Simulation summary

Y3Ni3Ga8 (Cm) by DFT-PBE -> net spin moment 0.00 μB/atom
L10 ZnPt, ε_biax = +1% in the (001) plane by DFT (LDA) -> wavenumber of the lowest-lying optical phonon at the Brillouin zone centre (negative if imaginary) 168.5 1/cm
NbVC2 (P-6m2), at 10 GPa by WC -> net spin moment 0.13 μB/atom
face-centered cubic Co by DFT-r2SCAN -> net spin moment 1.86 μB/atom [experiment: saturation moment per atom 1.7 μB (close-packed cubic)]
Sc2In2AlN5 (I4mm), +1.6% uniaxial strain along [001] by DFT-PBE -> mean transverse normal strain -0.423 %
MoTa2 (P-3m1), on the lattice of NbTa2 by DFT-PBE -> N(E) within ~0.2 eV of EF 1.045 states/eV per atom
half-Heusler CoTiSb, ε_biax = -3% in the (111) plane by PET-OMAD-S (machine-learned potential) -> strain-induced change in total energy 23.36 meV per atom, mean in-plane stress (negative in compression) -7.877 GPa
SnTiTe4 (P2/m), -1% uniaxial strain parallel to [010] by r²SCAN+D3(BJ)-ATM -> volume 30.4 Å³/atom
BN (Fmm2), at 3 GPa by DFT (LDA) -> wavenumber of the lowest-lying optical phonon at the Brillouin zone centre (negative if imaginary) 737.0 1/cm
Al3GaZn2O8 (Cm) by MACE-MPA-0 (machine-learned potential) (remark: without LO-TO splitting) -> maximum zone-center phonon frequency (no LO-TO splitting) 798 1/cm
W4S3Se5 (P3m1) by r²SCAN+D3(BJ) -> volume 19.5 Å³/atom
Nb2Ta2HfC5 (P-1), P-1 configuration by AM05 (remark: doubtful: it includes the strain energy of another functional's geometry) -> formation energy -0.76 eV per atom